[PBEsol on rescaled r2SCAN geometries] Al2Au in Fm-3m, #225, isolated 1.7 nm thick (100) slab, 11 atomic layers, both faces Al-terminated, 300 K, current along [011] (remark: not checked against measurements): conductance per unit width in the ballistic limit (Fermi energy shifted by -0.2 eV) = 17.1 G₀/nm, conductance per unit width in the ballistic limit (Fermi energy shifted by -0.1 eV) = 17.0 G₀/nm, conductance per unit width in the ballistic limit (Fermi energy shifted by +0.1 eV) = 14.6 G₀/nm, conductance per unit width in the ballistic limit (Fermi energy shifted by +0.2 eV) = 14.2 G₀/nm
[PBEsol on HSE06 geometries] cubic Y2O3, Zn_Y, charge +1, spin 1, on the Y site with 6 O at a mean 2.28 Å, about C2 symmetry, nucleus: Y with 6 O at 2.23 to 2.36 Å, 2.36 Å from the atom with the most spin, mean of 2 alike (remark: a lower, rearranged state exists; the isotropic part lacks core polarization): A_iso(⁸⁹Y) = 1.91 MHz, A_dip(⁸⁹Y) (A∥ = A_iso + 2A_dip) = 0.13 MHz